wurtz-stannite MgCu2SiSe4, +2.25% shear deformation between [010] and [100] / r2SCAN / lowest optical phonon at the zone centre (negative if imaginary): 45.31 cm⁻¹ / mean electronic relative permittivity: 7.047 / long-wavelength refractive index (mean over directions): 2.655
hexagonal W2GeC (P6_3/mmc), in the Nb2GeC lattice / PET-OMat-S (machine-learned potential) / lowest optical phonon at the zone centre (negative if imaginary): 24.05 cm⁻¹
cubic MgCaScIn (F-43m) / HSE06 / lowest optical phonon at the zone centre (negative if imaginary): 125.3 cm⁻¹
ZrPt (Pmma) / HSE06 / lowest optical phonon at the zone centre (negative if imaginary): 70.32 cm⁻¹
hexagonal Ti4In3 (P6/mmm) / HSE06 / lowest optical phonon at the zone centre (negative if imaginary): 58.76 cm⁻¹
orthorhombic Sr2HfO4 (Pbam), (001) biaxial strain, ε = -1.5% / PBEsol / lowest optical phonon at the zone centre (negative if imaginary): 60.27 cm⁻¹
B19 TiPt, +3.38% shear deformation between [100] and [010] / BEEF-vdW / lowest optical phonon at the zone centre (negative if imaginary): 64.67 cm⁻¹
YTiIr2Al (I-4m2) / MACE-MPA-0 (machine-learned potential) / lowest optical phonon at the zone centre (negative if imaginary): 95.18 cm⁻¹